Within GGA-PBEsol, Sn2SiHfO8 (Pmmm) is found to have a ρ of 7.012 g/cm^3, a mean nearest-neighbour distance of 1.959 angstrom, a unit-cell parameter a of 3.087 angstrom, a b-axis lattice constant of 6.588 angstrom, a lattice parameter c of 6.660 angstrom and a mean nearest-neighbour (NN) distance of tin for a coordination number of 6 of 2.062 angstrom.
Within GGA-PBE, SbAsO5 (C2/c) is found to have a ρ of 4.695 g/cm^3, a mean nearest-neighbour distance of 1.787 angstrom, a unit-cell parameter a of 6.852 angstrom, a b-axis lattice constant of 8.714 angstrom, a lattice parameter c of 7.218 angstrom and a β (conventional cell) of 114.7 °.